With PBE, we obtain for monoclinic SnGeSi4N8 in Pm, monoclinic a volume of 12 Å³ per atom.

Calculations on trigonal Se in P3121, trigonal (ε_biax = +1.5% in the (0001) plane) with PBE+D3(BJ) yield a lowest optical phonon at the zone centre (negative if imaginary) of 121.8 cm⁻¹.

With PBEsol, we obtain for orthorhombic FeB in Pnma, orthorhombic a longest distance from B to its first shell of neighbours of 1.793 Å.

Calculations on tetragonal MnFeNi6 in P4/mmm, tetragonal with LDA yield a formation energy of -0.1 eV per atom.